Computed values

| Formula | Case | Functional | Remark | log10[k₊ (s⁻¹)] for the forward reaction at 250 °C |
|---|---|---|---|---|
| clean Mo(110) surface | reaction CH3O3S* → CH3* + O3S* at a full inhibitor layer of methanesulfonic acid (bound by MeSO3H → CH3SO3* + ½ H2; 5.9 per nm²), surface cell area 1.54 nm² | transition-state theory on rev-vdW-DF2//r2SCAN+rVV10 | r2SCAN+rVV10 missed its lab check on layers' densities and losses; from a constrained structure, not a true saddle; its electronic state is in doubt; other bonds change too; the path was followed in a higher electronic state; the saddle may be that of another motion; with estimated vibrations | 0.6 |
| bare TiN(100) slab | reaction PC4H10O3* → C4H8 + PH2O3* at a full inhibitor layer of butylphosphonic acid (bound by BuPO3H2 → PC4H10O3* + ½ H2; 5.6 per nm²), surface cell area 1.78 nm² | transition-state theory on optB88-vdW//r2SCAN+rVV10 | r2SCAN+rVV10 missed its lab check on layers' densities and losses; other bonds change too; the saddle may be that of another motion; with estimated vibrations | -26.8 |